{"formula": "chalcopyrite ZnGeAs2", "sg": "I-42d", "case": "Nb substituting for Ge, 1 in 10", "xc": "DFT-r2SCAN", "total spin moment per cell [Bohr magnetons]": 1, "largest on-site spin moment [Bohr magnetons]": 0.650}
{"formula": "Cr4Mo2NbZrC4", "sg": "I4mm, No. 107", "xc": "r²SCAN+rVV10", "density of states within about 0.4 eV of the Fermi energy [states/eV per atom]": 0.599, "energy of mixing ΔE_mix (reference states: NbMoCr2C2 and ZrMoCr2C2, both in space group P4mm) [meV atom⁻¹]": -0.183}
{"formula": "GaNi3La2Ge4", "sg": "P-4m2, No. 115", "case": "neutral Ge-on-Ni antisite (4-fold site), 30-atom host supercell", "xc": "DFT-r2SCAN", "mean radial shift ⟨Δr⟩ of the defect's first neighbours (negative if inward) [Å]": 0.145, "maximum atomic displacement in the host lattice [Å]": 0.182}
{"formula": "InCrHf2", "sg": "P4/mmm, No. 123", "case": "(110) surface plane, film 4.6 angstroms in thickness", "xc": "DFT-PBEsol", "mean NN distance [Å]": 2.644, "slab thickness d between the centres of the outermost atoms [Å]": 2.465}
{"formula": "PdPtAg7", "sg": "P-6", "xc": "PET-OMAD-S (machine-learned potential)", "enthalpy of formation [eV per atom]": 0.04}
{"formula": "SnPt2LaP", "sg": "P4/nmm, No. 129", "case": "(110) surface plane, film 4.5 angstroms in thickness", "xc": "DFT-PBEsol", "E_surf [J m⁻²]": 1.00}
{"formula": "NiTi3", "sg": "Cmcm, No. 63", "case": "(001) surface plane, film 8.2 angstroms in thickness", "xc": "DFT (LDA)", "remark": "doubtful: it includes the strain energy of another functional's geometry", "E_surf [J m⁻²]": 2.31}
{"formula": "Sc4GaC2Sb", "sg": "P-6m2", "case": "(11-20) surface, 8.3 Å film", "xc": "DFT (LDA)", "remark": "doubtful: it includes the strain energy of another functional's geometry", "E_surf [J m⁻²]": 1.49}
{"formula": "SnFeLaSrO6", "sg": "Pc, No. 7", "xc": "r²SCAN+rVV10", "remark": "not the ground state", "largest on-site spin moment [Bohr magnetons]": 4.056}
{"formula": "Al5InN3P3", "sg": "P3m1, No. 156", "case": "C dopant on a N site (site 1 of 3), sublattice concentration 1/12", "xc": "DFT-PBEsol", "density of states within about 0.4 eV of the Fermi energy [states/eV per atom]": 0.060}
{"formula": "NiMn2Cr", "sg": "Fm-3m, No. 225", "xc": "DFT-PBEsol", "remark": "doubtful", "a-axis lattice constant [Å]": 5.646}
{"formula": "Zr6N5", "sg": "C2/m, No. 12", "case": "(110) surface plane, film 13.9 angstroms in thickness", "xc": "DFT-HSE06", "computed bandgap energy [eV]": 0.00}
{"formula": "WC-type NbN", "case": "Pd dopant on a Nb site, sublattice concentration 1/18", "xc": "DFT-r2SCAN", "density of states within about 0.4 eV of the Fermi energy [states/eV per atom]": 0.162}
{"formula": "rhombohedral BaTiO3", "sg": "R3m", "case": "Mg substituting for Ti, 1 in 7", "xc": "WC", "remark": "doubtful: it includes the strain energy of another functional's geometry", "substitutional energy [eV]": 5.56}
{"formula": "GaNi6W", "sg": "P4/mmm, No. 123", "case": "In dopant on a Ga site, sublattice concentration 1/4", "xc": "DFT-r2SCAN", "a-axis lattice constant [Å]": 3.586, "c-axis length [Å]": 7.174, "average distance from the impurity site to the 12 nearest atoms [Å]": 2.600, "relative change in mean atomic volume [%]": 1.716}
{"formula": "Au2MgF8", "sg": "P21/c, No. 14", "case": "Br dopant on a F site (site 1 of 4), sublattice concentration 1/32", "xc": "DFT-PBEsol", "substitutional energy [eV]": 1.84}
{"formula": "Cd2Hg4STe5", "sg": "P3m1", "case": "neutral S-on-Te antisite (site 5 of 5), 36-atom cell", "xc": "r²SCAN+rVV10", "computed energy gap between occupied and unoccupied states [eV]": 0.000}
{"formula": "Ga3In4P2As5", "sg": "R3m, No. 160", "case": "neutral As-site vacancy (site 4 of 5), 42-atom host supercell", "xc": "r²SCAN+D4", "remark": "doubtful: the moment doesn't fit the electron count, so bands are partly filled on this k-mesh", "total spin moment per cell [Bohr magnetons]": 0.875, "largest on-site spin moment [Bohr magnetons]": 0.091}
{"formula": "MoWSe2Te2", "sg": "Cm, No. 8", "case": "freestanding sheet, 2-layer slab", "xc": "r²SCAN-L", "ionisation energy [eV]": 4.93}
{"formula": "Cu2RbI3", "sg": "Pnma, No. 62", "case": "Sr dopant on a Rb site, sublattice concentration 1/8", "xc": "DFT-r2SCAN", "a-axis lattice constant [Å]": 14.27, "lattice constant b [Å]": 5.170, "c-axis length [Å]": 11.14, "average distance from the impurity site to the 10 nearest atoms [Å]": 3.766, "relative change in mean atomic volume [%]": -0.975}
{"formula": "Zn2Hg3Te5", "sg": "C2, No. 5", "case": "(100) surface plane, film 10.0 angstroms in thickness", "xc": "DFT-HSE06", "computed direct band gap [eV]": 2.003}
{"formula": "NaO2Cl", "sg": "C2/c, No. 15", "case": "(100) surface plane, film 11.6 angstroms in thickness", "xc": "HISS", "remark": "doubtful: it includes the strain energy of another functional's geometry", "E_surf [J m⁻²]": 0.15}
{"formula": "Rh3Ta", "sg": "P63/mmc, No. 194", "case": "(0001) surface plane, film 4.4 angstroms in thickness", "xc": "DFT-r2SCAN", "computed bandgap energy [eV]": 0.00}
{"formula": "InAg3Mg2", "sg": "Cmmm, No. 65", "xc": "DFT (LDA)", "remark": "doubtful: it includes the strain energy of another functional's geometry", "enthalpy of formation [eV per atom]": -0.20}
{"formula": "Ag8Au3", "case": "(100) slab, ≈9-Å-thick layer, film plane {510} in the underlying cubic frame, outermost Ag exchanged for Cu", "xc": "DFT-PBEsol", "density of states within about 0.2 eV of the Fermi energy [states/eV per atom]": 0.276}
{"formula": "NaLiScSbS4", "sg": "P2/m", "xc": "LDA (VWN)", "remark": "doubtful: it includes the strain energy of another functional's geometry", "energy of mixing ΔE_mix (reference states: Na2ScSbS4 and Li2ScSbS4, both in space group P2/m) [meV atom⁻¹]": -1.130}
{"formula": "Ga7N3Sb4", "sg": "R3, No. 146", "xc": "DFT-PBEsol", "density of states within about 0.4 eV of the Fermi energy [states/eV per atom]": 0.186}
{"formula": "Ga2Na2GeS6", "sg": "Fdd2, No. 43", "case": "Pb dopant on a Ge site, sublattice concentration 1/4", "xc": "MACE-MPA-0+D3(BJ) (machine-learned potential)", "substitutional energy [eV]": 1.55}
{"formula": "YB4", "sg": "P4/mbm, No. 127", "case": "In dopant on an Y site, sublattice concentration 1/8", "xc": "EV93", "density of states within about 0.4 eV of the Fermi energy [states/eV per atom]": 0.130}
{"formula": "Ti6Ga2O", "sg": "Fm-3m", "case": "(111) surface, 4.6 Å film", "xc": "DFT-r2SCAN", "E_surf [J m⁻²]": 2.28}
{"formula": "SnRuVTi", "sg": "F-43m, No. 216", "case": "(110) surface plane, film 4.4 angstroms in thickness", "xc": "DFT-r2SCAN", "work function [eV]": 4.27}
{"formula": "PtRhY", "sg": "Imma, No. 74", "case": "neutral Rh-on-Pt antisite, pure-element reservoirs, 36-atom supercell", "xc": "DFT-HSE06", "remark": "doubtful: it includes the strain energy of another functional's geometry", "energy of formation [eV]": 0.54}